Calculations on a film of CdZnTe2(112) (P-4m2) [zincblende (110)] on MgCl2(0001) (P-3m1) with r2SCAN+rVV10 yield a work of separation of 0.138 J/m², a shortest distance across of 3.71 Å and an interface dipole of 0.0827 eV.

With r2SCAN+rVV10, we obtain for I-4 Cu2ZnSnSe4(100) on Fm-3m Ba2MgWO6(100) a work of separation of 0.588 J/m², a shortest distance across of 1.86 Å and an interface dipole of 2.36 eV.

Calculations on P41212 TeO2(100) on R-3c Ga2O3(10-11), fit 3 with r2SCAN+rVV10 yield a work of separation of 0.848 J/m², a shortest distance across of 1.82 Å and an interface dipole of -0.892 eV.

Calculations on a film of Ag(110) (Fm-3m) on BP(110) (F-43m), lattice match 2 with r2SCAN+rVV10 (remark: this method failed a lab check: work of separation) yield a work of separation of 1.44 J/m².

With r2SCAN+rVV10, we obtain for a film of BaCu4S3(010) (Cmcm) on PtS(112) (P42/mmc) a work of separation of 1.10 J/m², a shortest distance across of 2.23 Å and an interface dipole of -2.48 eV.

With r2SCAN+rVV10, we obtain for a film of Ag(111) (Fm-3m) on ScNiSb(110) (F-43m), lattice match 3 (remark: this method failed a lab check: work of separation) a work of separation of 1.88 J/m².

With r2SCAN+rVV10, we obtain for a film of AgCl(100) (Fm-3m) on GaAs(110) (F-43m) a work of separation of 0.783 J/m², a shortest distance across of 2.38 Å and an interface dipole of -0.815 eV.

Calculations on Pm-3n W(100) on I4/mmm Ca2ZnN2(001) with r2SCAN+rVV10 (remark: this method failed a lab check: work of separation) yield a work of separation of 2.98 J/m².

Calculations on a film of Ni(111) on scheelite-structured BaWO4(001) with r2SCAN+rVV10 (remark: this method failed a lab check: a work of adhesion's change between two substrates) yield a work of separation of 0.750 J/m², a work of adhesion (at most twice the metal's surface energy) of 0.748 J/m² and a contact angle of 134 degrees.

With r2SCAN+rVV10, we obtain for a film of Ag(111) (Fm-3m) on NaErS2(0001) (R-3m) (remark: this method failed a lab check: work of separation) a work of separation of 0.423 J/m².

Calculations on Im-3m Na(110) on Pm-3n Nb3Au(110) with r2SCAN+rVV10 yield a work of separation of 1.48 J/m², a shortest distance across of 3.17 Å and a contact potential of -1.30 eV.

With r2SCAN+rVV10, we obtain for a film of Na3Sb(10-10) (P63/mmc) on BeS(110) (F-43m) a work of separation of 0.435 J/m², a shortest distance across of 2.61 Å and an interface dipole of -1.42 eV.